Computed values

Calculations on an O atom (bonded to 1 Ga and 3 Zn at 1.90 to 2.07 Å) in non-crystalline InGaZnO4 formed by cooling at 3 kelvin per picosecond (sample 2, generated by quenching, no defect introduced) with r2SCAN with semicore states (remark: such values missed their lab check; a learned potential made the glass) yield a quadrupole coupling C_Q of ¹⁷O of 3.21 MHz.